Computed values

Compound & Symmetry & System & Theory & Remark & Binding energy (positive if they attract) [eV] \\
\hline
Cu & Fm-3m & B-N pair (interstitial B and interstitial N), 108-site supercell, 3.85 Å apart, sharing 1 host neighbour, B beside 6 Cu, N beside 6 Cu & r²SCAN & not checked against measurements; the lone B has another site of nearly the same energy & 0.161 \\